Calculations on galena (PbS) in Fm-3m with DFT (PBE) (remark: doubtful: it includes the strain energy of another functional's geometry) yield an E<sub>form</sub> of -0.5 eV per atom. As measured, PbS (Fm-3m) has a formation enthalpy of -100.4 kJ/mol, or -0.5203 eV/atom (298 K).